First-principles data

r²SCAN run on Ti2TaMoNb2C6 [C2], -1.5% biaxial strain in the (001) plane, other dimensions held finished: density of states within about 0.4 eV of the Fermi energy = 0.314 states/eV per atom, strain energy per atom = 11.53 meV per atom, half-trace of the in-plane stress tensor (compression negative) = -11.92 GPa
r²SCAN run on Ba3CaP4As4 [Cm] (remark: doubtful: it relaxed to a cell whose proportions differ from the given one's by over 8%) finished: density of states within about 0.4 eV of the Fermi energy = 0.197 states/eV per atom, shear modulus (VRH average) = 23.00 GPa, aggregate Young's modulus Y (VRH) = 59.01 GPa, highest Γ-point phonon frequency of the simulation cell = 376.2 cm^-1, formation energy referenced to the P21/m phases of BaPAs and CaPAs = 26.86 meV per atom, VRH Poisson's ratio = 0.283